DFT results

r²SCAN+rVV10 with HSE06 band edges predicts that the Bi<sub>2</sub>Ti<sub>4</sub>O<sub>11</sub>(100) (C2/c)/RbO(011) (Immm) interface has a valence band lineup (film measured from the substrate) of -2.16 eV and a conduction band lineup (film measured from the substrate) of -2.10 eV.
r²SCAN+rVV10 with HSE06 band edges predicts that the Ba<sub>3</sub>V<sub>2</sub>O<sub>8</sub>(01-15) (R-3m)/Al<sub>2</sub>O<sub>3</sub>(100) (C2/m) interface has a valence band lineup (film measured from the substrate) of -0.744 eV and a conduction band lineup (film measured from the substrate) of -2.04 eV.
r²SCAN+rVV10 with HSE06 band edges predicts that the AlAs(100) (F-43m)/ZnSe(100) (F-43m) interface, coincidence cell 2 has a valence band lineup (film measured from the substrate) of 0.123 eV and a conduction band lineup (film measured from the substrate) of -0.239 eV. Measurements on the interface of AlAs with ZnSe find a valence band offset of 0.2 eV (in size, (001) face, Se-rich interface).
r²SCAN+rVV10 with HSE06 band edges gives the Cs<sub>2</sub>P<sub>3</sub>(111) (Fmmm)/AlSb(110) (F-43m) interface a valence band lineup (film measured from the substrate) of -0.136 eV and a conduction band lineup (film measured from the substrate) of -0.301 eV.
r²SCAN+rVV10 with HSE06 band edges gives the Si(111) (Fd-3m)/SiO<sub>2</sub>(101) (P4<sub>1</sub>2<sub>1</sub>2) interface a valence band lineup (film measured from the substrate) of 4.17 eV and a conduction band lineup (film measured from the substrate) of -2.27 eV. In the lab, the interface of Si with SiO2 (amorphous) shows a conduction band offset of 3.2 eV (SiO2's edge is the higher, film). In the lab, the interface of SiO2 with Si shows a valence band offset of 4.5 eV (Si's edge is the higher, approximate, thermally grown amorphous oxide).
r²SCAN+rVV10 with HSE06 band edges predicts that the GeO<sub>2</sub>(110) (P4<sub>2</sub>/mnm)/MgSiAs<sub>2</sub>(101) (I-42d) interface has a valence band lineup (film measured from the substrate) of -3.04 eV and a conduction band lineup (film measured from the substrate) of -1.04 eV.
r²SCAN+rVV10 with HSE06 band edges predicts that the CaTiO<sub>3</sub>(100) (Pnma)/CuGaS<sub>2</sub>(110) (I-42d) interface has a valence band lineup (film measured from the substrate) of -2.91 eV and a conduction band lineup (film measured from the substrate) of -1.16 eV.
r²SCAN+rVV10 with HSE06 band edges predicts that F-43m CuI(110) on P4/nmm BaHfN2(001) has a valence band lineup (film measured from the substrate) of -0.992 eV and a conduction band lineup (film measured from the substrate) of -0.579 eV.
r²SCAN+rVV10 with HSE06 band edges gives Fm-3m CaF2(111) on R-3c CaCO3(0001) a valence band lineup (film measured from the substrate) of -2.39 eV and a conduction band lineup (film measured from the substrate) of -0.0290 eV.
r²SCAN+rVV10 with HSE06 band edges gives the SrHfO<sub>3</sub>(010) (Pnma)/AlNbO<sub>4</sub>(001) (C2/m) interface a valence band lineup (film measured from the substrate) of 0.533 eV and a conduction band lineup (film measured from the substrate) of 1.16 eV.
r²SCAN+rVV10 with HSE06 band edges predicts that the InP(110) (F-43m)/CuI(110) (F-43m) interface has a valence band lineup (film measured from the substrate) of -0.173 eV and a conduction band lineup (film measured from the substrate) of -1.35 eV.
r²SCAN+rVV10 with HSE06 band edges predicts that the B(10-11) (R-3m)/SrMg<sub>2</sub>As<sub>2</sub>(0001) (P-3m1) interface has a valence band lineup (film measured from the substrate) of 0.460 eV and a conduction band lineup (film measured from the substrate) of 0.654 eV.
r²SCAN+rVV10 with HSE06 band edges gives the AgAlTe<sub>2</sub>(103) (I-42d)/WSe<sub>2</sub>(0001) (P6<sub>3</sub>/mmc) interface a valence band lineup (film measured from the substrate) of -0.234 eV and a conduction band lineup (film measured from the substrate) of 0.313 eV.
r²SCAN+rVV10 with HSE06 band edges predicts that the BaO(100) (Fm-3m)/RbH(100) (Fm-3m) interface, coincidence cell 2 has a valence band lineup (film measured from the substrate) of 0.0474 eV and a conduction band lineup (film measured from the substrate) of -0.628 eV.
r²SCAN+rVV10 with HSE06 band edges gives the KMgF<sub>3</sub>(100) (Pm-3m)/ZnS(100) (F-43m) interface, coincidence cell 2 a valence band lineup (film measured from the substrate) of -3.30 eV and a conduction band lineup (film measured from the substrate) of 3.09 eV.
r²SCAN+rVV10 with HSE06 band edges gives the BaTe(100) (Fm-3m)/TeO<sub>2</sub>(100) (P4<sub>1</sub>2<sub>1</sub>2) interface a valence band lineup (film measured from the substrate) of 2.23 eV and a conduction band lineup (film measured from the substrate) of 0.146 eV.